Calculations on VMg3O4 (#65) (temperature: 300, grain: 20) with r2SCAN+U yield a r2SCAN+U BTE 4ph share of heat-carrying phonon scattering at T = 300 K of 7.2 % and a phonon mean free path at 50% cumulative lattice thermal conductivity at 300 K (BTE, r2SCAN+U) of 53.5 nm. With r2SCAN+U, we obtain for V3Ni2Pb2AgO12 (#142) (temperature: 300) a r2SCAN+U BTE 4ph share of heat-carrying phonon scattering at T = 300 K of 15.0 % and a phonon mean free path at 50% cumulative lattice thermal conductivity at 300 K (BTE, r2SCAN+U) of 9.6 nm. Calculations on scheelite-type BaMoO4 (I41/a) with r2SCAN+U yield a r2SCAN+U BTE 4ph share of heat-carrying phonon scattering at T = 300 K of 11.5 %. With r2SCAN+U, we obtain for PtNi6O8 (#225) (temperature: 300) a r2SCAN+U BTE 4ph share of heat-carrying phonon scattering at T = 300 K of 5.8 % and a phonon mean free path at 50% cumulative lattice thermal conductivity at 300 K (BTE, r2SCAN+U) of 152.1 nm. Calculations on HgNiPtO4 (P4122) (temperature: 300, grain: 50) with r2SCAN+U yield a r2SCAN+U BTE 4ph share of heat-carrying phonon scattering at T = 300 K of 7.9 %, a phonon mean free path at 50% cumulative lattice thermal conductivity at 300 K (BTE, r2SCAN+U) of 25.9 nm and a κL/κL,bulk for 50 nm grains at 300 K (r2SCAN+U) of 62 %. With r2SCAN+U, we obtain for Cr2MgO4 (#227) (temperature: 300) a r2SCAN+U BTE 4ph share of heat-carrying phonon scattering at T = 300 K of 3.6 % and a phonon mean free path at 50% cumulative lattice thermal conductivity at 300 K (BTE, r2SCAN+U) of 251.1 nm. Calculations on CuBe4O4F (P3m1) with r2SCAN+U yield a r2SCAN+U BTE 4ph share of heat-carrying phonon scattering at T = 300 K of 10.4 %. With r2SCAN+U, we obtain for NiGe(BO3)2 (R-3) (temperature: 300) a r2SCAN+U BTE 4ph share of heat-carrying phonon scattering at T = 300 K of 3.0 % and a phonon mean free path at 50% cumulative lattice thermal conductivity at 300 K (BTE, r2SCAN+U) of 56.4 nm. Calculations on NiMg2O3 (#71) (temperature: 300, grain: 20) with r2SCAN+U yield a r2SCAN+U BTE 4ph share of heat-carrying phonon scattering at T = 300 K of 5.9 % and a phonon mean free path at 50% cumulative lattice thermal conductivity at 300 K (BTE, r2SCAN+U) of 154.4 nm. With r2SCAN+U, we obtain for NiMgO2 (#166) (temperature: 300) a r2SCAN+U BTE 4ph share of heat-carrying phonon scattering at T = 300 K of 6.0 % and a phonon mean free path at 50% cumulative lattice thermal conductivity at 300 K (BTE, r2SCAN+U) of 43.9 nm. Calculations on Cu3GeO4 (#12) (temperature: 300) with r2SCAN+U yield a r2SCAN+U BTE 4ph share of heat-carrying phonon scattering at T = 300 K of 11.9 %, a phonon mean free path at 50% cumulative lattice thermal conductivity at 300 K (BTE, r2SCAN+U) of 100.2 nm and a gain in phonon thermal conductivity at 300 K with a single isotope per element (r2SCAN with a Hubbard U) of 2.5 %. With r2SCAN+U, we obtain for MoNbO5 (#8) (temperature: 300) a r2SCAN+U BTE 4ph share of heat-carrying phonon scattering at T = 300 K of 5.6 % and a phonon mean free path at 50% cumulative lattice thermal conductivity at 300 K (BTE, r2SCAN+U) of 30.5 nm. With r2SCAN+U, we obtain for Ni2SiO4 (Fd-3m) (temperature: 300) a r2SCAN+U BTE 4ph share of heat-carrying phonon scattering at T = 300 K of 3.1 % and a phonon mean free path at 50% cumulative lattice thermal conductivity at 300 K (BTE, r2SCAN+U) of 128.0 nm. With r2SCAN+U, we obtain for FeF4 (R-3c) (temperature: 300) a r2SCAN+U BTE 4ph share of heat-carrying phonon scattering at T = 300 K of 17.3 % and a phonon mean free path at 50% cumulative lattice thermal conductivity at 300 K (BTE, r2SCAN+U) of 18.3 nm. With r2SCAN+U+rVV10, we obtain for MoLiOF4 (#85) (temperature: 300) a r2SCAN+U BTE 4ph share of heat-carrying phonon scattering at T = 300 K of 23.9 % and a phonon mean free path at 50% cumulative lattice thermal conductivity at 300 K (BTE, r2SCAN+U) of 5.8 nm. With r2SCAN+U, we obtain for Cu2Sr4O7 (#14) a r2SCAN+U BTE 4ph share of heat-carrying phonon scattering at T = 300 K of 7.1 %. Calculations on inverse spinel Ga2NiO4 (#74) (temperature: 300) with r2SCAN+U yield a r2SCAN+U BTE 4ph share of heat-carrying phonon scattering at T = 300 K of 3.0 % and a phonon mean free path at 50% cumulative lattice thermal conductivity at 300 K (BTE, r2SCAN+U) of 240.8 nm. Calculations on VO (#59) (temperature: 300) with r2SCAN+U yield a r2SCAN+U BTE 4ph share of heat-carrying phonon scattering at T = 300 K of 5.9 % and a phonon mean free path at 50% cumulative lattice thermal conductivity at 300 K (BTE, r2SCAN+U) of 70.4 nm. With r2SCAN+U, we obtain for CoCrB2O6 (#148) (temperature: 300) a r2SCAN+U BTE 4ph share of heat-carrying phonon scattering at T = 300 K of 2.2 % and a phonon mean free path at 50% cumulative lattice thermal conductivity at 300 K (BTE, r2SCAN+U) of 78.2 nm. With r2SCAN+U, we obtain for MnNiCd2O4 (#13) (temperature: 300) a r2SCAN+U BTE 4ph share of heat-carrying phonon scattering at T = 300 K of 7.9 % and a phonon mean free path at 50% cumulative lattice thermal conductivity at 300 K (BTE, r2SCAN+U) of 42.3 nm. Calculations on VMnF4 (#10) (temperature: 300) with r2SCAN+U yield a r2SCAN+U BTE 4ph share of heat-carrying phonon scattering at T = 300 K of 12.1 % and a phonon mean free path at 50% cumulative lattice thermal conductivity at 300 K (BTE, r2SCAN+U) of 13.0 nm. Calculations on Fe2Mn3K2O10 (#12) (temperature: 300) with r2SCAN+U yield a r2SCAN+U BTE 4ph share of heat-carrying phonon scattering at T = 300 K of 10.0 % and a phonon mean free path at 50% cumulative lattice thermal conductivity at 300 K (BTE, r2SCAN+U) of 22.4 nm. With r2SCAN+U, we obtain for Ta7Cu6LuO22 (#5) a r2SCAN+U BTE 4ph share of heat-carrying phonon scattering at T = 300 K of 12.2 %. Calculations on VMg4O5 (#166) (temperature: 300) with r2SCAN+U yield a r2SCAN+U BTE 4ph share of heat-carrying phonon scattering at T = 300 K of 8.2 %, a phonon mean free path at 50% cumulative lattice thermal conductivity at 300 K (BTE, r2SCAN+U) of 25.3 nm and a gain in phonon thermal conductivity at 300 K with a single isotope per element (r2SCAN with a Hubbard U) of 9.3 %. With r2SCAN+U, we obtain for HfNiNa2O4 (#13) (temperature: 300) a r2SCAN+U BTE 4ph share of heat-carrying phonon scattering at T = 300 K of 5.0 % and a phonon mean free path at 50% cumulative lattice thermal conductivity at 300 K (BTE, r2SCAN+U) of 39.0 nm. With r2SCAN+U, we obtain for Cu10SrO6 (#21) a r2SCAN+U BTE 4ph share of heat-carrying phonon scattering at T = 300 K of 21.8 %. Calculations on Ca2Ni3O8 (C2/m) with r2SCAN+U yield a r2SCAN+U BTE 4ph share of heat-carrying phonon scattering at T = 300 K of 2.0 % and a gain in phonon thermal conductivity at 300 K with a single isotope per element (r2SCAN with a Hubbard U) of 2.0 %. With r2SCAN+U, we obtain for calcite-type CrBO3 (temperature: 300) a r2SCAN+U BTE 4ph share of heat-carrying phonon scattering at T = 300 K of 2.7 % and a phonon mean free path at 50% cumulative lattice thermal conductivity at 300 K (BTE, r2SCAN+U) of 74.0 nm. With r2SCAN+U, we obtain for Cu2RaO4 (#65) a r2SCAN+U BTE 4ph share of heat-carrying phonon scattering at T = 300 K of 11.6 %. With r2SCAN+U, we obtain for SnNiSi2O7 (#5) (temperature: 300) a r2SCAN+U BTE 4ph share of heat-carrying phonon scattering at T = 300 K of 27.0 % and a phonon mean free path at 50% cumulative lattice thermal conductivity at 300 K (BTE, r2SCAN+U) of 12.5 nm. Calculations on V4PbO9 (#85) (temperature: 300) with r2SCAN+U yield a r2SCAN+U BTE 4ph share of heat-carrying phonon scattering at T = 300 K of 8.7 % and a phonon mean free path at 50% cumulative lattice thermal conductivity at 300 K (BTE, r2SCAN+U) of 34.2 nm. With r2SCAN+U, we obtain for GeV2O4 (#227) (temperature: 300) a r2SCAN+U BTE 4ph share of heat-carrying phonon scattering at T = 300 K of 2.3 %, a phonon mean free path at 50% cumulative lattice thermal conductivity at 300 K (BTE, r2SCAN+U) of 134.7 nm and a gain in phonon thermal conductivity at 300 K with a single isotope per element (r2SCAN with a Hubbard U) of 2.5 %.